Computed values

Within r²SCAN+U, Mg2Cr2O7 (magnesium chromium oxide) in P-1, #2 is found to have a magnetic moment per atom of 0.18 μB/atom.
Within r²SCAN, intermetallic BaSrCa2Rh in P4/mmm, #123 is found to have a magnetic moment per atom of 0.09 μB/atom.
Cs2PuI6 (cesium plutonium iodide) in Fm-3m, #225 was studied in r²SCAN+U, where its magnetic moment per atom equals 0.00 μB/atom.
Within r²SCAN+rVV10, BaSr2MnS4 (barium strontium manganese sulfide) in Cmcm, #63 is found to have a magnetic moment per atom of 0.00 μB/atom.
Hf6CoIr5 in P2/m was studied in r²SCAN, where its magnetic moment per atom equals 0.00 μB/atom.
Within r²SCAN+U, Sr3Mn2UO9 (strontium manganese uranium oxide) in P-3m1, #164 is found to have a magnetic moment per atom of 0.53 μB/atom.
Within r²SCAN, Hf5FeZn4 in P4/mmm is found to have a magnetic moment per atom of 0.05 μB/atom.
RbCoOs2O8 (rubidium cobalt osmium oxide) in C2/m, #12 was studied in r²SCAN+U, where its magnetic moment per atom equals 0.00 μB/atom.
Within r²SCAN, YbCo2 in Fd-3m is found to have a magnetic moment per atom of 0.99 μB/atom.
Within r²SCAN+U, K3CdPu2O9 in Cm is found to have a magnetic moment per atom of 0.07 μB/atom.
Ca3PuO6 (calcium plutonium oxide) in R-3, #148 was studied in r²SCAN+U, where its magnetic moment per atom equals 0.20 μB/atom.
intermetallic Cr2Mn3Al in P4/mmm, #123 was studied in r²SCAN, where its magnetic moment per atom equals 0.81 μB/atom.
intermetallic YbNi4Ga in Cmmm, #65 was studied in r²SCAN, where its magnetic moment per atom equals 0.00 μB/atom.
Cs8At3Cl4 in C2/m was studied in r²SCAN+rVV10, where its magnetic moment per atom equals 0.07 μB/atom.
Within r²SCAN, Ca9Sn3N2 (calcium tin nitride) in P-3m1, #164 is found to have a magnetic moment per atom of 0.07 μB/atom.
Within r²SCAN, intermetallic V6FePd in Pm-3, #200 is found to have a magnetic moment per atom of 0.00 μB/atom.
Within r²SCAN+U, Ba3MnO5 (barium manganese oxide) in I4/mcm, #140 is found to have a magnetic moment per atom of 0.00 μB/atom.
Within r²SCAN, ScHf2Si2 in P4/mbm is found to have a magnetic moment per atom of 0.14 μB/atom.
Within r²SCAN+U, Na2Ni(SeO3)2 in P-3 is found to have a magnetic moment per atom of 0.00 μB/atom.
Within r²SCAN, KGdF4 in Pnma is found to have a magnetic moment per atom of 1.17 μB/atom.
Li4ZrIrO6 in C2 was studied in r²SCAN, where its magnetic moment per atom equals 0.00 μB/atom.
EuCrF6 in Fm-3m was studied in r²SCAN+U, where its magnetic moment per atom equals 1.12 μB/atom.
Within r²SCAN+U, NaCa2PuBr8 (sodium calcium plutonium bromide) in P2/m, #10 is found to have a magnetic moment per atom of 0.42 μB/atom.
NaMn2AsO6 in R3, #146 was studied in r²SCAN+U, where its magnetic moment per atom equals 0.80 μB/atom.